First-principles data

| Crystal | Space group | Functional | Enthalpy of formation [eV atom⁻¹] |
|---|---|---|---|
| Pb2AlTaO6 | Fm-3m | DFT-HSE06 | -2.3 |